DFT results

ωB97M-V/SMD//B3LYP-D4 with no outer waters run on [Ru(C10H12N2O8)(H2O)]²⁻(aq), octahedral, singlet, ligand bound by 2 amine N and 3 carboxyl O; ligand, in any protonation state: ethylenediaminetetraacetate finished: lowest Wiberg bond order from Ru to the ligand's amine N = 0.35, highest Wiberg bond order from Ru to the ligand's amine N = 0.41, lowest Wiberg bond order from Ru to the ligand's carboxyl O = 0.30, highest Wiberg bond order from Ru to the ligand's carboxyl O = 0.32, Wiberg bond order from Ru to water = 0.25